1. Ge2Si5C (space group No. 82), substitutional Mg on the Si site (MgSi) (next to 4 Si), sublattice concentration 1/20: PBE (remark: doubtful: the moment doesn't fit the electron count, so bands are partly filled on this k-mesh) computed HOMO-LUMO gap 0.000 eV
2. indium(I) chloride (space group No. 63), substitutional Cd on the In site (CdIn), 25% Cd substitution: rVV10 computed HOMO-LUMO gap 0.000 eV